DFT results

## OH-terminated amorphous Al₂O₃ (7.2 OH nm⁻²), F atom (in a molecule with no bond to the surface; bonded to S; F-S 1.55 Å; one of 2 alike) of intact adsorbed SF4, coverage 0.90 per nm²
HSE06 ΔSCF on r2SCAN+rVV10 geometries results
remark: not checked against measurements; one small patch, and a learned potential made the glass; the surface is metastable, as it has a lower form; partly dissociated, with a bond stretched by over 18%; at best metastable, as a reacted form is lower; less sure, as electrons probably drifted into a level that the hole pulls down
core-level F 1s binding-energy shift (relative to F bonded to S in gaseous SF4, F-S 1.56 Å): -0.29 eV